| Crystal | Symmetry | Case | Functional | Shortest S-Si distance [Å] | Shortest S-Ti distance [Å] | Distance of S from the nearest ideal Si site (a vacated one) [Å] | Length of S's hop [Å] |
|---|---|---|---|---|---|---|---|
| TiSi2 | Cmcm | S diffusing interstitially, S kick-out mechanism on the Si sublattice, rate-limiting saddle for three-dimensional diffusion, 5 Si and 2 Ti around S, host Si relaxed off-site | r²SCAN | 2.04 | 2.37 | 1.30 | 1.95 |